Computed values

| compound | space group | theory | remark | net magnetic moment [μB per atom] |
|---|---|---|---|---|
| orthorhombic Hf₃HF₁₁ | Iba2, no. 45 | r2SCAN meta-GGA | - | 0.00 |
| cubic TiTa₂W | F4̄3m, no. 216 | r2SCAN+rVV10 | - | 0.00 |
| tetragonal RbIn₄ | I4/mmm, no. 139 | r2SCAN meta-GGA | - | 0.00 |
| rhombohedral NbSeBr | R3m, no. 160 | r2SCAN+rVV10 | - | 0.00 |
| D03 LaMg₃ | - | r2SCAN meta-GGA | - | 0.00 |
| Rb4OBr2 | I4/mmm | r2SCAN meta-GGA | - | 0.00 |
| triclinic WOSCl₆ | P1, no. 1 | rev-vdW-DF2 | - | 0.00 |
| Li3S2 | P21/c | r2SCAN meta-GGA | - | 0.00 |
| Li17Nb3Rh2Te8 | P4/nmm | DFT (PBEsol) | - | 0.00 |
| tetragonal La₂ThO₄Te | P4/nmm, no. 129 | r2SCAN meta-GGA | - | 0.00 |
| tetragonal Ca₃BiF₄ | P4/mmm, no. 123 | r2SCAN+rVV10 | - | 0.00 |
| rhombohedral NiSi₈ | R3m, no. 160 | r2SCAN meta-GGA | - | 0.00 |
| tetragonal PbF₄ (lead(IV) fluoride) | I4/mmm, no. 139 | r2SCAN meta-GGA | - | 0.00 |
| BaBeAlI7 | P21 | r2SCAN+rVV10 | - | 0.00 |
| trigonal Li₇Ba₃Au₂ | P3̄m1, no. 164 | r2SCAN meta-GGA | - | 0.00 |
| tetragonal LaYAg₂ | P4/mmm, no. 123 | r2SCAN meta-GGA | the magnetic order is undecided | 0.03 |
| monoclinic AlICl₄ | C2/c, no. 15 | rev-vdW-DF2 | - | 0.00 |
| monoclinic Bi₂CrS₄Cl | C2/m, no. 12 | r2SCAN+rVV10 | - | 0.00 |
| tetragonal CsGaI₄ (cesium tetraiodogallate) | P4/n, no. 85 | r2SCAN+rVV10 | - | 0.00 |
| orthorhombic HfTa₁₅O₃₅ | Amm2, no. 38 | DFT (PBEsol) | - | 0.00 |
| NaPd3Tl5 | P6/mmm | r2SCAN meta-GGA | - | 0.00 |
| monoclinic Cs₈Hf₄AsF₂₁ | C2/m, no. 12 | r2SCAN meta-GGA | - | 0.00 |
| rhombohedral SnP₂S₆ | R3, no. 146 | r2SCAN meta-GGA | - | 0.00 |
| cubic Hg₃S₂F₂ | I2₁3, no. 199 | r2SCAN meta-GGA | - | 0.00 |